{"compound": "Li5S3", "space_group": "I4/mmm", "method": "r2SCAN", "atomic volume [Å³/atom]": 16.6}